Simulation summary

## amorphous SiO2 with 4.1 OH per nm², full inhibitor layer of (dimethylamino)dimethyl(octyl)silane (bound by SiMe2(nOct)(NMe2) + H* → SiC10H23* + C2H7N), 1.45 nm² cell, 2.8 molecules per nm²
r²SCAN+rVV10 results
remark: one patch of a glass that a learned potential made; the slab has a lower form
mean silicon-oxygen bond length to the surface: 1.67 Å
mean Q_Bader of a molecule's largest adsorbed fragment: 0.87 e
Δμ per cell vs. the uninhibited surface (positive for positive end outward): 0.65 e Å